Simulation summary

Formula; System; Theory; Remark; Ru-P bond length in the transition state (breaking bond) [Å]; Absolute value of the transition-state imaginary frequency, frozen slab [cm-1]; q_ads(TS), net Bader charge [e]; Zero-point vibrational energy correction to the forward reaction barrier [eV]
decomposition of *RuH2(PF3)4 to *RuH2(PF3)3 and *PF3 on CO-modified Ru(0001) (CO coverage 5.7 nm⁻²); slab area 1.59 × 10⁻¹⁴ cm² per cell; rev-vdW-DF2; further bonds break past the saddle; 3.15; 53; -0.41; -0.03